Relaxed structures from a DFT study of the recoil ejection of F from the surface of a rearranged form of amorphous InGaZnO4 with OH, then modified (added HF: 5.2 per nm²)

They can include metastable forms, forms that only their symmetry keeps from distorting, and reference structures, such as a clean host or a free molecule. Many lattices were held, and may come from another functional. Learned potentials proposed many of the starting structures, and made any amorphous part.

A slab (6 F, 12 Ga, 20 H, 12 In, 55 O and 12 Zn atoms), relaxed in r2SCAN with the first 49 atoms held:
117
Lattice="10.829 0 0 0.3179 10.7511 0 0 0 26.8" pbc="T T F"
H 6.159 1.301 2.038
H 9.985 6.903 2
O 6.706 1.677 2.732
H 1.831 8.44 2.737
O 10.09 6.826 2.95
O 8.868 9.608 3.05
H 6.772 5.285 3.134
O 2.513 8.651 3.381
H 3.297 10.146 3.561
Zn 3.717 7.121 3.902
Zn 6.086 3.032 4.03
O 6.423 4.947 3.963
O 2.601 5.678 4.016
In 7.698 0.346 4.124
Zn 0.766 6.134 4.088
Ga 9.493 8.29 4.071
O 3.888 10.652 4.162
O 5.386 7.717 4.442
O 4.489 2.702 5.114
O 0.259 7.92 5.051
O 1.716 3.176 5.243
Zn 1.709 9.127 5.236
Ga 4.83 9.322 5.173
O 7.258 2.042 5.269
In 2.622 1.39 5.402
H 9.552 5.044 5.396
O 10.501 5.272 5.447
O 6.345 10.305 5.376
O 8.415 7.617 5.45
In 3.377 4.463 5.578
In 6.727 6.307 5.645
O 9.246 10.389 5.787
O 0.994 0.127 5.881
O 3.435 8.629 6.243
In 5.629 1.426 6.6
O 8.09 4.944 6.619
O 4.987 5.459 6.582
Ga 10.218 0.599 6.681
O 9.913 2.411 6.734
Zn 8.079 2.971 6.749
In 10.23 7.105 6.838
In 7.68 9.351 6.783
In 0.573 3.853 6.89
O 3.678 0.929 7.12
O 2.184 5.177 7.183
Zn 4.381 7.154 7.381
O 6.287 7.765 7.385
O 6.467 2.804 7.964
Zn 2.419 8.977 7.968
O 0.593 8.48 7.822
O 6.547 0.091 8.123
O 10.399 5.433 8.203
Zn 5.675 4.62 8.266
O 1.516 2.27 8.378
O 8.785 8.322 8.383
O 10.003 0.283 8.523
Ga 2.977 1.203 8.79
Ga 8.721 4.937 8.837
H 6.37 10.204 8.758
O 3.349 7.449 8.943
Ga 10.296 9.266 9.092
In 2.254 5.5 9.245
O 7.053 5.74 9.172
O 8.69 3.078 9.349
Ga 7.147 7.605 9.252
O 2.822 10.248 9.412
In 10.559 2.201 9.469
O 4.121 4.568 9.499
In 6.817 1.779 9.697
O 4.512 1.594 9.847
O 6.079 9.127 9.846
Zn 4.179 8.765 10.139
O 0.968 4.003 10.509
H 1.016 7.526 10.627
H 4.208 1.301 10.732
O 11.084 9.013 10.707
O 9.147 5.223 10.803
O 1.333 6.589 10.779
O 7.711 0.454 10.923
Zn 1.575 10.456 10.981
O 6.37 3.365 11.082
Ga 4.744 4.208 11.15
O 7.884 7.852 11.061
O 0.094 1.302 11.319
Ga 7.267 9.59 11.399
Ga 10.865 5.444 11.532
F 2.762 1.045 11.639
Ga 7.941 4.107 11.658
F 5.041 5.756 12.092
O 3.994 8.675 12.059
In 1.524 2.711 12.15
Zn 9.161 0.905 12.269
O 3.479 3.607 12.411
H 3.175 8.982 12.504
H 4.838 9.087 12.503
Ga 8.413 6.956 12.579
F 9.033 9.705 12.598
O 8.737 2.801 12.678
O 10.221 6.788 12.749
Zn 10.809 8.631 12.696
H 6.448 5.622 12.82
O 7.411 5.411 12.931
F 1.714 9.628 12.854
O 6.137 9.673 12.851
O 0.316 4.249 13.066
H 3.518 4.261 13.124
H 9.485 3.182 13.173
H 6.583 9.2 13.576
H 2.04 0.851 13.921
H 0.399 4.708 13.912
F 10.043 0.791 14.092
O 1.501 1.647 14.065
F 7.883 7.874 14.083
H 0.539 1.285 14.163
O 10.427 8.988 14.719
H 10.349 9.973 14.694
H 9.51 8.654 14.783
